First-principles data

We ran r2SCAN+rVV10 on KSr2InBr6 in R3 and found that its electron mass (in the ab plane) is 1.2 m_e and its electron mass (along c) is 0.70 m_e.
When rhombohedral LaHIBr in R3m is calculated with r2SCAN+rVV10, the electron mass (in the ab plane) is 1.6 m_e and the electron mass (along c) is 12 m_e.